DFT results

Calculations on an Al-for-Hf substitution complexed with an Y-for-Hf substitution (Al$_\text{Hf}$–Y$_\text{Hf}$) in monoclinic HfO$_{2}$ (charge -1, spin 1/2, about C1 symmetry, nucleus: Y with 7 O at 2.14 to 2.53 Å, part of the defect, 2.53 Å from the atom with the most spin) with HSE06 (remark: this charge is never the stable one; the isotropic part lacks core polarization) yield a smallest-magnitude principal value of the ⁸⁹Y hyperfine tensor of -7.60 MHz, an yttrium-89 principal hyperfine coupling of intermediate magnitude of -7.64 MHz and a ⁸⁹Y principal hyperfine coupling constant (largest in magnitude) of -13.9 MHz.

With HSE06, we obtain for a Bi-for-Y substitution (Bi$_\text{Y}$) in cubic Y$_{2}$O$_{3}$ (charge -1, spin 1/2, on the Y site with 6 O at a mean 2.28 Å, about C3 symmetry, nucleus: Y with 6 O at 2.24 to 2.34 Å, 3.74 Å from the atom with the most spin, mean of 3 alike) (remark: this charge is never the stable one; the isotropic part lacks core polarization) a smallest-magnitude principal value of the ⁸⁹Y hyperfine tensor of -0.07 MHz, an yttrium-89 principal hyperfine coupling of intermediate magnitude of -0.24 MHz and a ⁸⁹Y principal hyperfine coupling constant (largest in magnitude) of -1.96 MHz.

Calculations on a Ge-for-La substitution complexed with an Y-for-La substitution (Ge$_\text{La}$–Y$_\text{La}$) in hexagonal La$_{2}$O$_{3}$ (charge 0, spin 1/2, about Cs symmetry, nucleus: Y with 7 O at 2.24 to 2.55 Å, part of the defect, 3.41 Å from the atom with the most spin) with HSE06 (remark: this charge is never the stable one; the isotropic part lacks core polarization) yield a smallest-magnitude principal value of the ⁸⁹Y hyperfine tensor of -1.96 MHz, an yttrium-89 principal hyperfine coupling of intermediate magnitude of -2.06 MHz and a ⁸⁹Y principal hyperfine coupling constant (largest in magnitude) of -2.33 MHz.